27R-SiC, ε_[112̄0] = -1.6%, uniaxial; GGA-PBEsol; hole effective mass (harmonic mean over directions): 0.689 m_0; E_strained − E_unstrained: 4.075 meV/atom; uniaxial stress (+ tensile, − compressive): -7.767 GPa [measured: unstrained SiC (phase not stated): hole mass 1 m_e]
K2SbNbO6 (space group Pm), +4.5% shear strain between [100] and [010]; r²SCAN (remark: doubtful); hole effective mass (harmonic mean over directions): 1.272 m_0
ordered Hf₀.₅Zr₀.₅SnS₄ (space group C2/m, no. 12), ε_[010] = +0.5%, uniaxial; GGA-PBE (remark: doubtful); hole effective mass (harmonic mean over directions): 0.385 m_0
willemite-II Si₃N₄; GLLB-SC (remark: doubtful); hole effective mass (harmonic mean over directions): 1.562 m_0
Y₂SiGeO₇ (space group Cm, no. 8), ε_[010] = -2%, uniaxial; r²SCAN (remark: doubtful); hole effective mass (harmonic mean over directions): 2.593 m_0
ordered Cd₀.₅Zn₀.₅Cl₂ (space group I4̄, no. 82), -1.5% (100) biaxial strain; GGA-PBEsol; hole effective mass (harmonic mean over directions): 1.139 m_0
CdSiO₃ (space group C2/m, no. 12); vdW-DF (remark: doubtful); hole effective mass (harmonic mean over directions): 2.282 m_0
gamma-HMnO₂, at p = 16 GPa; r²SCAN (remark: doubtful); hole effective mass (harmonic mean over directions): 1.792 m_0
hexagonal InGaO3 (space group P63/mmc), +3% uniaxial strain along [0001], other dimensions held; GGA-PBEsol (remark: doubtful); hole effective mass (harmonic mean over directions): 1.686 m_0
KNa₂PS₄ (space group I4̄2m, no. 121); DFT-LDA; hole effective mass (harmonic mean over directions): 1.257 m_0; c11: 62.95 GPa; c12: 20.65 GPa; c13: 17.89 GPa; c33: 36.69 GPa
NbOBr₃ (space group C2/m, no. 12); r²SCAN+D3(BJ) (remark: doubtful); hole effective mass (harmonic mean over directions): 1.017 m_0
Hf₂ZrGeO₈ (space group R3m, no. 160); r²SCAN; hole effective mass (harmonic mean over directions): 1.097 m_0
GaBNP (space group P6̄m2, no. 187), +1% (0001) biaxial strain, out-of-plane dimension fixed; PBE+D3(BJ); hole effective mass (harmonic mean over directions): 0.258 m_0; E_strained − E_unstrained: 5.041 meV/atom; direction-averaged in-plane stress σ_ip (positive for tension): 5.197 GPa
ordered Mg₀.₅Zn₀.₅SnO₂ (space group Imm2, no. 44), at p = 3 GPa; rev-vdW-DF2 (remark: doubtful); hole effective mass (harmonic mean over directions): 0.391 m_0
Pb₃LaTa₃O₁₂ (space group R3m, no. 160), ε_[0001] = -1%, uniaxial; GGA-PBEsol; hole effective mass (harmonic mean over directions): 0.838 m_0; E_strained − E_unstrained: 0.754 meV/atom; uniaxial stress (+ tensile, − compressive): -1.697 GPa
Ti3SnO8 (space group C2/m), +2.4% biaxial strain in the (001) plane, other dimensions held; GGA-PBE; hole effective mass (harmonic mean over directions): 2.591 m_0
PtP₂ (space group C2/c, no. 15); r²SCAN (remark: doubtful: the gap is so narrow that the bands may be inverted); hole effective mass (harmonic mean over directions): 0.571 m_0
ordered Hf₀.₂₅Zr₀.₂₅Ti₀.₅O₂ (space group Imm2, no. 44), -0.8% (001) biaxial strain; GGA-PBEsol; hole effective mass (harmonic mean over directions): 1.964 m_0; E_strained − E_unstrained: 1.898 meV/atom; direction-averaged in-plane stress σ_ip (positive for tension): -3.059 GPa
W4S5Se3 (space group P3m1), -3% biaxial strain in the (0001) plane; PBE+D3(BJ); hole effective mass (harmonic mean over directions): 1.382 m_0; E_strained − E_unstrained: 30.26 meV/atom; direction-averaged in-plane stress σ_ip (positive for tension): -9.251 GPa
Al4Se3S (space group P3m1); DFT-LDA; hole effective mass (harmonic mean over directions): 0.425 m_0; Voigt–Reuss–Hill shear modulus: 18.69 GPa; E_VRH: 46.98 GPa; c11: 103.2 GPa; c12: 26.88 GPa
SrSnS2 (space group P21/c); r²SCAN+D3(BJ)-ATM; hole effective mass (harmonic mean over directions): 0.301 m_0
anticotunnite Li₂S; mBJ; hole effective mass (harmonic mean over directions): 0.869 m_0
Hf₃S₄Se₂, free-standing 2D crystal, ε_biax = -1.5% in plane; WC; hole effective mass (harmonic mean over directions): 0.202 m_0
ScAlO₃ (space group C2/m, no. 12), -2.25% (001) biaxial strain; GGA-PBE; hole effective mass (harmonic mean over directions): 2.044 m_0; E_strained − E_unstrained: 11.44 meV/atom; direction-averaged in-plane stress σ_ip (positive for tension): -7.751 GPa